{"compound": "low-density amorphous InGaZnO₄ (5.24 g/cm³)", "system": "Zn atom (bonded to 3 O at 1.86 to 2.01 Å), pristine, quenched model 1", "method": "r2SCAN with semicore states", "remark": "such values missed their lab check; a learned potential made the glass", "C_Q(⁶⁷Zn) [MHz]": 48.1}
{"compound": "amorphous In-Ga-Zn oxide (In:Ga:Zn = 3:1:2)", "system": "Zn atom (bonded to 4 O; 3.95 Å from the defect) at an O vacancy holding one H (charge +1; as H on metal; the missing O was bonded to 3 In; nearest metals In at 2.0 Å, In at 2.3 Å, In at 2.5 Å, Zn at 3.6 Å and In at 3.7 Å)", "method": "LAK on r2SCAN geometries", "remark": "such values missed their lab check; a learned potential made the glass", "C_Q(⁶⁷Zn) [MHz]": 21.4}
{"compound": "amorphous multicomponent oxide with In, Ga and Zn cations in a mole ratio of 1:1:4", "system": "Zn atom (bonded to 4 O; 3.89 Å from the defect) at interstitial H (charge +1; as a hydroxyl; nearest metals Zn at 2.3 Å, Zn at 2.4 Å, Zn at 2.4 Å, In at 2.5 Å and Zn at 2.6 Å)", "method": "r²SCAN", "remark": "such values missed their lab check; a learned potential made the glass; includes a lasting rearrangement of the glass", "C_Q(⁶⁷Zn) [MHz]": -20.8, "quadrupole asymmetry parameter η": 0.81}
{"compound": "amorphous multicomponent oxide with In, Ga and Zn cations in a mole ratio of 4:2:3", "system": "Zn atom (bonded to 5 O; 3.49 Å from the defect) at interstitial H (charge -1; as H on metal; nearest metals In at 1.9 Å, In at 1.9 Å, Zn at 3.5 Å, Zn at 3.5 Å and In at 3.6 Å)", "method": "r²SCAN", "remark": "such values missed their lab check; a learned potential made the glass; usually not the lowest form at this charge; includes a lasting rearrangement of the glass", "C_Q(⁶⁷Zn) [MHz]": 16.0, "quadrupole asymmetry parameter η": 0.84}
{"compound": "amorphous multicomponent oxide with In, Ga and Zn cations in a mole ratio of 2:1:1", "system": "Zn atom (neighbours O at 1.94, 2.00 and 2.09 Å; H at 1.54 Å; nearest metal Ga at 3.03 Å; 1.54 Å from the defect) at interstitial H (charge -1; as H on metal; nearest metals Zn at 1.5 Å, Ga at 2.1 Å, In at 2.6 Å, In at 3.2 Å and Ga at 3.5 Å)", "method": "LAK on r2SCAN geometries", "remark": "such values missed their lab check; a learned potential made the glass; usually not the lowest form at this charge", "C_Q(⁶⁷Zn) [MHz]": 31.5, "quadrupole asymmetry parameter η": 0.78}
{"compound": "amorphous multicomponent oxide with In, Ga and Zn cations in a mole ratio of 1:1:2", "system": "Zn atom (bonded to 4 O at 1.85 to 2.38 Å), pristine, quenched model 5", "method": "LAK on r2SCAN geometries", "remark": "such values missed their lab check; a learned potential made the glass", "C_Q(⁶⁷Zn) [MHz]": -40.4}
{"compound": "amorphous In-Ga-Zn oxide (In:Ga:Zn = 2:1:2)", "system": "Zn atom (bonded to 4 O; 2.78 Å from the defect) at interstitial H (charge -1; as a hydroxyl; nearest metals Ga at 2.3 Å, In at 2.4 Å, Zn at 2.7 Å, In at 2.7 Å and Zn at 2.8 Å)", "method": "LAK on r2SCAN geometries", "remark": "such values missed their lab check; a learned potential made the glass; it may ionize in a larger cell; metals trap two of the electrons, and in HSE06 such forms are almost never as stable as charge +1", "C_Q(⁶⁷Zn) [MHz]": -15.5}
{"compound": "amorphous multicomponent oxide with In, Ga and Zn cations in a mole ratio of 1:3:2", "system": "Zn atom (bonded to 4 O; 2.94 Å from the defect) at an O vacancy holding two H (charge +2; as one H on metal and a hydroxyl; the missing O was bonded to 1 In, 1 Ga and 2 Zn; nearest metals Ga at 1.7 Å, Zn at 2.1 Å, Zn at 2.3 Å, In at 2.8 Å and Ga at 3.5 Å)", "method": "HSE06 on r2SCAN geometries", "remark": "such values missed their lab check; a learned potential made the glass", "C_Q(⁶⁷Zn) [MHz]": 18.7}
{"compound": "amorphous oxide of In and Zn in the atomic ratio 1:2", "system": "Zn atom (bonded to 5 O; 3.65 Å from the defect) at an O vacancy (charge 0; the missing O was bonded to 2 In and 2 Zn; nearest metals Zn at 1.7 Å, In at 1.8 Å, In at 2.1 Å, Zn at 2.9 Å and Zn at 3.5 Å)", "method": "LAK on r2SCAN geometries", "remark": "such values missed their lab check; a learned potential made the glass; it may ionize in a larger cell", "C_Q(⁶⁷Zn) [MHz]": -16.4}
{"compound": "amorphous In-Zn oxide (In:Zn = 1:3)", "system": "Zn atom (bonded to 4 O; 3.62 Å from the defect) at an O vacancy (charge 0; the missing O was bonded to 1 In and 3 Zn; nearest metals Zn at 1.7 Å, Zn at 1.9 Å, In at 2.2 Å, Zn at 2.4 Å and Zn at 3.1 Å)", "method": "r²SCAN", "remark": "such values missed their lab check; a learned potential made the glass; it may ionize in a larger cell; the sign means little, as η is near 1", "C_Q(⁶⁷Zn) [MHz]": 15.4, "quadrupole asymmetry parameter η": 0.97}
{"compound": "amorphous Ga-Zn oxide (Ga:Zn = 1:2)", "system": "Zn atom (bonded to 4 O; 2.79 Å from the defect) at interstitial H (charge -1; as H on metal; nearest metals Zn at 1.6 Å, Zn at 1.6 Å, Zn at 2.6 Å, Zn at 2.8 Å and Zn at 3.5 Å)", "method": "r²SCAN", "remark": "such values missed their lab check; a learned potential made the glass; usually not the lowest form at this charge; includes a lasting rearrangement of the glass", "C_Q(⁶⁷Zn) [MHz]": 28.2, "quadrupole asymmetry parameter η": 0.31}
{"compound": "amorphous multicomponent oxide with In, Ga and Zn cations in a mole ratio of 1:3:6", "system": "Zn atom (bonded to 4 O; 3.27 Å from the defect) at interstitial H (charge +1; as a hydroxyl; nearest metals Zn at 2.5 Å, Zn at 2.7 Å, In at 2.7 Å, Zn at 2.7 Å and Ga at 2.8 Å)", "method": "LAK on r2SCAN geometries", "remark": "such values missed their lab check; a learned potential made the glass; includes a lasting rearrangement of the glass", "C_Q(⁶⁷Zn) [MHz]": -17.3}
{"compound": "amorphous oxide of In and Zn in the atomic ratio 1:1", "system": "Zn atom (bonded to 4 O at 1.95 to 2.04 Å) (the lower in coupling of 2 such), pristine, quenched model 1", "method": "r2SCAN with semicore states", "remark": "such values missed their lab check; a learned potential made the glass", "C_Q(⁶⁷Zn) [MHz]": 11.2}
{"compound": "amorphous multicomponent oxide with In, Ga and Zn cations in a mole ratio of 3:2:1", "system": "Zn atom (bonded to 4 O; 3.99 Å from the defect) at interstitial H (charge -1; as a hydroxyl; nearest metals Ga at 2.4 Å, In at 2.8 Å, In at 2.9 Å, In at 3.1 Å and Ga at 3.1 Å)", "method": "r²SCAN", "remark": "such values missed their lab check; a learned potential made the glass; metals trap two of the electrons, and in HSE06 such forms are almost never as stable as charge +1; includes a lasting rearrangement of the glass", "C_Q(⁶⁷Zn) [MHz]": 25.5, "quadrupole asymmetry parameter η": 0.65}
{"compound": "amorphous In-Ga-Zn oxide (In:Ga:Zn = 5:1:3)", "system": "Zn atom (bonded to 5 O; to 4 O without the defect; 3.89 Å from the defect) at interstitial H (charge -1; as a hydroxyl; nearest metals Zn at 2.4 Å, Zn at 2.5 Å, In at 2.5 Å, In at 2.9 Å and In at 3.3 Å)", "method": "HSE06 on r2SCAN geometries", "remark": "such values missed their lab check; a learned potential made the glass; it may ionize in a larger cell; metals trap two of the electrons, and in HSE06 such forms are almost never as stable as charge +1; includes a lasting rearrangement of the glass; the sign means little, as η is near 1", "C_Q(⁶⁷Zn) [MHz]": -20.2}